DFT results

Task: estimate the r2SCAN with half a core hole result for an O atom (neighbours In at 2.13 Å (which has 5 O), Ga at 2.17 Å (5 O), In at 2.21 Å (5 O), In at 2.25 Å (6 O); 2.35 Å from the defect) at an O vacancy (charge +2; the missing O was bonded to 3 In and 1 Zn; nearest metals In at 2.2 Å, In at 2.4 Å, Zn at 2.5 Å, In at 2.5 Å and Zn at 3.1 Å) in amorphous InGaZnO4 (remark: such values missed their lab check; a learned potential made the glass).
Answer: shift in the O K-edge absorption threshold with respect to the same atom without the defect -0.65 eV and O K-edge absorption centroid shift relative to the same atom without the defect -0.64 eV

Q: What does r2SCAN with a full core hole give for an O atom (of a hydroxyl; neighbours In at 2.07 Å (which has 5 O), In at 2.16 Å (6 O); H at 0.999 Å; 1.0 Å from the defect) at interstitial H (charge +1; as a hydroxyl; nearest metals In at 2.7 Å, In at 2.8 Å, In at 2.9 Å, In at 3.0 Å and In at 3.1 Å) in amorphous In-Ga-Zn oxide (In:Ga:Zn = 4:1:1) (remark: such values missed their lab check; a learned potential made the glass; includes a lasting rearrangement of the glass)?
A: The shift in the O K-edge absorption threshold with respect to the same atom without the defect is 2.31 eV and the O K-edge absorption centroid shift relative to the same atom without the defect is 1.27 eV.